Computed values

Calculations on Sn7GeS2Se4Te2 [I4mm] with r2SCANh (remark: doubtful: it includes the strain energy of another functional's geometry) yield an energy of mixing from Sn4SSe2Te and Ge4SSe2Te in the P4mm structure of -2.040 meV/atom.

With PET-OMat-S (machine-learned potential), we obtain for tetragonal Sn3Ge5S2Se4Te2 [I4mm, no. 107] (remark: doubtful: the cell and its end members may not have kept one structure) an energy of mixing from Sn4SSe2Te and Ge4SSe2Te in the P4mm structure of -11.96 meV/atom.